Simulation summary

crystal; theory; remark; result
decomposition of adsorbed CH₃NH to adsorbed CH₃ and adsorbed NH on the Mo(110) surface; harmonic transition-state theory on r²SCAN+rVV10//rev-vdW-DF2; the same calculation in rev-vdW-DF2 missed its lab check on barriers; "200 °C forward rate constant, log10(k/s⁻¹) 0.6; 300 °C forward rate constant, log10(k/s⁻¹) 2.8; 400 °C forward rate constant, log10(k/s⁻¹) 4.4; log10 kb (s⁻¹ per site, unit coverages) at 300 °C -11.3"
decomposition of adsorbed Ru(CO)₃ to adsorbed Ru(CO)₂ and adsorbed CO on the Ru(101̄1) surface; harmonic transition-state theory on RPBE//rev-vdW-DF2; "a ligand is bound by another atom than usual; the barrier may be too low, as DFT didn't follow the whole path; an earlier saddle may be higher"; "200 °C forward rate constant, log10(k/s⁻¹) 13.0; 300 °C forward rate constant, log10(k/s⁻¹) 13.1; 400 °C forward rate constant, log10(k/s⁻¹) 13.1"